Computed values

| Crystal | Space group | System | Theory | Remark | Result |
|---|---|---|---|---|---|
| the reaction 1/2 [NiCl2]2(g) + 5/6 Si3H8(g) → NiSi2(s) + 1/2 SiCl4(g) + 10/3 H2(g) | - | - | r2SCAN+rVV10//rev-vdW-DF2 | this method missed its lab check, putting depositions too far uphill | electronic reaction energy ΔEr -3.77 eV; free energy of reaction, ΔGr, at 200 °C and a partial pressure of 1 bar for each gas -4.76 eV; free energy of reaction, ΔGr, at 300 °C and a partial pressure of 1 bar for each gas -4.94 eV; free energy of reaction, ΔGr, at 400 °C and a partial pressure of 1 bar for each gas -5.12 eV |
| free-standing rock-salt (Fm-3m) MgO(100) slab with 8 cation layers | - | under -2% biaxial strain, clean surfaces | r2SCAN+rVV10 | not checked against measurements | longitudinal in-plane stress along the cell's 2.90 Å side in an equally strained bulk crystal (tension taken as positive) -8.38 GPa; bulk stress σyy at the same strain (y in-plane and perpendicular to the 2.90 Å cell edge, tension positive) -8.38 GPa; magnitude of the in-plane shearing stress parallel to the cell's 2.90 Å side in a bulk crystal under identical strain 0.00 GPa; surface stress σs parallel to the 2.90 Å side of the cell (+ tensile, − compressive) 3.36 N/m; surface stress component perpendicular to the 2.90 Å axis (positive in tension) 3.37 N/m; surface shear stress magnitude along the 2.90 Å cell vector 0.00 N/m |
| surface reaction RhCl_ad → Rh_ad + Cl_ad on O/Rh(211) (O precoverage 7.5 atoms nm⁻²) | - | lateral cell area: 1.07 nm² | rev-vdW-DF2 | this method puts whole depositions too far uphill; the layer rearranges into a higher form than its reference, and a lower one may exist | ΔE_rxn (species adsorbed separately) 0.26 eV |
| the reactant complex of the gas-phase protolysis TaF5 + H2O2 → Ta(OOH)F4 + HF | - | singlet | PBE0-D3(BJ)//ωB97X-D3(BJ) | not checked against measurements | 298 K enthalpy referenced to the isolated reactants -73.8 kJ/mol |
| SrNi₃Ge₂ | P6₃/mmc, No. 194 | monocrystalline with (112̄0) top facet, current flow in the plane of that facet and normal to [11̄00], zero surface specularity | r2SCAN + a Boltzmann size-effect model | not checked against measurements; its bulk resistivity comes from a calculation that missed its lab check | resistivity at 295 K for a film thickness of 5 nm 384 micro-ohm cm; resistivity at 295 K for a film thickness of 10 nm 291 micro-ohm cm; resistivity at 295 K for a film thickness of 20 nm 240 micro-ohm cm |
| wurtzite ZnO | P63mc | Fe on Zn's site, charge +1, 5 unpaired electrons, no free-carrier scattering, 1e20 defects/cm³, averaged over directions | HSE06 (partly with r2SCAN force constants) + T-matrix and Boltzmann transport | the same calculation in r2SCAN missed its lab check on dopants that give free carriers; the defect's scattering is probably a little low; leaves out scattering by the defect's spin or reorientation | lattice thermal conductivity κL at 300 K including only the force-constant perturbation of the defect 50.7 W/m-K |
| alpha-quartz SiO2 | P3221 | interstitial Cu, net spin 1 μB at charge 0 and 0 μB at charge -1, in a metastable form at charge -1 | r²SCAN | one charge is never the lowest (negative U) | mass-weighted atomic displacement between the relaxed 0 and -1 charge states 3.36 amu^½ Å; largest shift in atomic position between the relaxed 0 and -1 charge states 0.27 Å |
| a free-standing (0001) film of 2 cation layers cut from wurtzite (P63mc) AlN | - | 2×2 cell, with 1 × (N³⁻ added on the positive face and N³⁻ taken off on the negative face) per 33 Å² cell, faces named by its polarization as cut | r2SCAN+rVV10 | not checked against measurements; unsure, as the film's gap is nearly or fully closed in r2SCAN+rVV10; the film left that phase as it relaxed, and what it became depends on the search; the phase may yet survive in DFT | surface excess energy per unit area relative to the parent crystal, averaged over both sides 3.431 J m⁻²; energy relative to bulk wurtzite (P63mc) 1784.4 meV per cation; vacuum-level shift on going from the negatively to the positively polarised face 0.50 eV |